Calculated properties

Formula, Space group, Case, Functional, Remark, Electron effective mass [electron masses]
Hf1 Pd4 Sb4 Ti2, "Ama2, orthorhombic", -, r2SCAN meta-GGA, -, 1.12
Ag1 Au3 Bi4 O8, "R-3m, rhombohedral", -, r2SCAN meta-GGA, -, 0.44
C₈H₆Te₂, "P2₁/c, monoclinic", at 0.5 GPa, r2SCAN meta-GGA, -, 1.94
H6 O2 S1 Si2, "Cmcm, orthorhombic", -, rVV10, doubtful: two programs disagree under rVV10, 0.92